Computed values

With PBEsol, we obtain for MnNi2 (I41/amd) a lowest optical phonon at the zone centre (negative if imaginary) of 101.3 cm⁻¹. With r²SCAN+D4, we obtain for NaBi₃O₄Br₂ (Amm2, #38) a calculated band gap of 2.73 eV. Calculations on Ir₅InGa₄ (P4/mmm, #123) with r²SCAN+SOC (remark: doubtful: it includes the strain energy of another functional's geometry) yield a formation energy of -0.37 eV/atom. With optB88-vdW, we obtain for CsCaSbBr₆(112̄0) surface (P312, #149) (14.7 Å film) (remark: doubtful: it includes the strain energy of another functional's geometry) a surface energy of 0.24 J/m2. With r²SCAN+rVV10+SOC, we obtain for Pb₂CdSeTe₂ (P3m1, #156) a hole mass (harmonic mean over directions) of 0.292 m_e. Calculations on Ti₅WRu₄ (P4/mmm, #123) with PET-OMAD-S (machine-learned potential) (remark: without LO-TO splitting) yield a highest zone-center phonon of 371 cm-1. Calculations on a neutral O vacancy (V_O) in Ba₇BiSb₂O₂ (I4/mmm, #139) (24-atom cell) with PBEsol yield a density of states within about 0.4 eV of the Fermi level of 0.700 states/eV per atom. With PET-MAD-S 1.6 (machine-learned potential), we obtain for AgCu₃Al₃(112̄0) surface (R3m, #160) (5.5 Å film) (remark: doubtful: the cells may differ in a second way, such as a distortion that only some of them made, so their differences needn't come from the stated change) a surface energy of 1.19 J/m2. Calculations on a Ge-on-P substitution (Ge_P) in BaSrAg₂P₂ (P3̄m1, #164) (1 in 8) with B1WC yield a calculated widest gap near the Fermi level of 0.346 eV and a calculated gap between filled and empty levels of 0.000 eV. With r²SCAN+D3(BJ)-ATM, we obtain for a Ge-on-N substitution (Ge_N) in Na₅MoNO₄ (Cmcm, #63) (1 in 4) a substitution energy of 3.30 eV. Calculations on a neutral Pt-on-Ga antisite in VPtGa (Cmcm) (24-atom cell) with r2SCAN yield a mean outward shift of the defect site's first shell of neighbours of -0.004 Å and a largest shift of a host atom of 0.152 Å. With PBEsol, we obtain for TaW2Mo4 (I4mm) a lowest optical phonon at the zone centre (negative if imaginary) of 79.18 cm⁻¹. Calculations on SnGe₈C(112̄0) surface (R3m, #160) (3.9 Å film) with r2SCAN yield a calculated band gap of 0.00 eV. Calculations on the (001) surface of MgCu4P2 (P42/mnm) (7.4 Å film) with HSEsol yield a calculated band gap of 0.00 eV. Calculations on Au₃Cu₂(001) surface (Immm, #71) (15.0 Å film) with TM (remark: doubtful: it includes the strain energy of another functional's geometry) yield a surface energy of 1.51 J/m2. Experiment gives Cu0.4Au0.6 (alloy) a mean surface energy of 0.91 J/m² (1123 K). With HISS, we obtain for Fe₃RhCo₂(110) surface (P4/mmm, #123) (8.1 Å film) a magnetic moment of 2.33 μB/atom. Calculations on Co3CuAl2 (P4mm) with r²SCAN+rVV10 yield a density of states within about 0.2 eV of the Fermi level of 0.682 states/eV per atom, a spin polarisation near the Fermi level of -47.03 % and a largest spin moment on one atom of 1.739 μB. Calculations on a neutral Rb interstitial in RbNaTeBr6 (P312) (27-atom cell) with WC yield a net spin moment of the cell of 1 μB and a largest spin moment on one atom of 0.102 μB. With r²SCAN+SOC, we obtain for CaPtAl₂(112̄0) surface (R3m, #160) (6.5 Å film) a work function of 3.58 eV. With LDA (VWN), we obtain for Ta₃RhPt₂ (P4/mmm, #123) a density of states within about 0.4 eV of the Fermi level of 0.659 states/eV per atom. Calculations on a neutral Ge vacancy (V_Ge) (next to 1 Si and 3 Sn) in Si₈Ge₃Sn₅ (P1, #1) (32-atom cell, from the pure elements) with PBEsol yield a formation energy of 1.52 eV. Calculations on Ti₃Zn₂Ga(110) surface (P4/mmm, #123) (4.0 Å film) with LDA (remark: doubtful: it includes the strain energy of another functional's geometry) yield a surface energy of 2.13 J/m2. With r²SCAN+D3(BJ)-ATM, we obtain for TiV₂ (I4/mmm, #139) a density of states within about 0.2 eV of the Fermi level of 1.415 states/eV per atom and a mean Fermi velocity of 2.869 10⁵ m/s. Calculations on HfNiGe(101̄0) surface (P6₃mc, #186) (7.0 Å film) with PBEsol yield a surface energy of 2.43 J/m2.